Calculated properties

## CaMgFe4O6 (C2/m, monoclinic)
HSE06 results
remark: doubtful: the cell and its end members may not have kept one structure
alloy formation enthalpy from the Immm parent compounds MgFe2O3 and CaFe2O3: -8.828 meV/atom